Crystal	Symmetry	Theory	Remark	Enthalpy of formation [eV/atom]
MgLa₂Zn	P4/mmm, #123	PBEsol	-	-0.19
ScIn₂AlN₄	I4̄, #82	MS0	doubtful: it includes the strain energy of another functional's geometry	-0.75
Zr2TaNb3N2	Imma	PET-OMat-S (machine-learned potential)	-	-0.87
Nb₃WMo₄	P4/mmm, #123	r²SCAN+SOC	doubtful: it includes the strain energy of another functional's geometry	-0.11